Computed values

According to r2SCAN+U, NiV(PO4)2 [P21/m, no. 11] has a density of 3.73 g/cm^3 and a signed distance to the hull of all other phases (positive above) of 45 meV/atom.
According to r2SCAN+rVV10, Ta2Nb2C3S2 [P-3m1, no. 164] has a density of 8.78 g/cm^3, a signed distance to the hull of all other phases (positive above) of 21 meV/atom, an atomization energy per atom of 7.52 eV/atom and a Fermi-level density of states of 0.14 per eV per atom.
According to r2SCAN+U, Sr2Fe2O5 [Ima2] has a density of 4.98 g/cm^3 and a signed distance to the hull of all other phases (positive above) of -17 meV/atom.
According to r2SCAN, Ba2MgSb2O8 [C2/m, no. 12] has a density of 5.46 g/cm^3, a signed distance to the hull of all other phases (positive above) of 90 meV/atom and an atomization energy per atom of 4.90 eV/atom.